Computed values

Q: What does r²SCAN give for an O atom (bonded to 2 In and 1 Zn at 1.91 to 2.09 Å) in amorphous InGaZnO4 (cooled at 3 K/ps) (defect-free, quenched sample 7) (remark: such values missed their lab check; a learned potential made the glass)?
A: The ¹⁷O quadrupolar coupling constant C_Q is 5.38 MHz and the η (EFG) is 0.38.